First-principles data

formula  case  functional  remark  result
Ru(10-10) with a terrace Cl coverage of 1.1 nm⁻²  etch step *RuCl + *Cl → RuCl2(g) (the Ru is an adatom, and takes Cl from the terrace), 0.92 nm² surface cell  rev-vdW-DF2//r2SCAN+rVV10  not checked against measurements; its electronic state is in doubt; r2SCAN+rVV10's magnetism here may be an artefact; the open-shell product is less sure  ΔE to the separated products 6.36 eV; energy change on desorption of the gaseous product 6.03 eV; negative of the adsorption energy of the gaseous product in its most stable adsorbed form found 6.38 eV
cleavage of H2O2* into OOH* and H* on the (111) face of iridium predosed with 2.5 Me-amd per square nanometre  1.61 nm² cell, Me-amd: N,N'-dimethylacetamidinate  optB88-vdW//rev-vdW-DF2  not checked against measurements; an adsorbed state may be short-lived  energy of reaction with all species adsorbed separately -0.10 eV
OH-terminated α-cristobalite SiO2(101) with 4.9 OH nm⁻² as single silanols  reaction O-SiMe2(NMe2)* + O → O-SiOMe(NMe2)* + Me (ligand's substitution by a radical; following O-H* + SiMe2(NMe2)2 → O-SiMe2(NMe2)* + HNMe2; the grafted Si is bonded to one O of the surface), 1.63 nm² supercell  r2SCAN+rVV10  not checked against measurements  energy of reaction ΔEr (reactants and products both separated) -2.36 eV
Si(110), with one H on each top Si atom  etch step (*Si)SiF3 → *SiF + SiF2(g) (SiF2 leaving; once the site has reacted with 2 HF), 1.25 nm² cell  RPBE//r2SCAN+rVV10  r2SCAN+rVV10 missed its lab check on desorption; may include the relief of strain in an etched pit  energy change on reaction to the separated products -0.28 eV; E_des of the gaseous product -0.10 eV